DFT results

compound, symmetry, case, theory, d(W–Si) of the most stretched bond at tensile strain ε = 0% [angstrom], d(W–Si) of the most stretched bond at tensile strain ε = 1% [angstrom], d(W–Si) of the most stretched bond at tensile strain ε = 2.5% [angstrom], d(W–Si) of the most stretched bond at tensile strain ε = 5% [angstrom], d(W–Si) of the most stretched bond at tensile strain ε = 7.5% [angstrom], d(W–Si) of the most stretched bond at tensile strain ε = 10% [angstrom]
WSi2, I4/mmm, "C11b structure, in tension along [101], other stresses relaxed", r2SCAN meta-GGA, 2.612, 2.635, 2.669, 2.732, 2.797, 2.866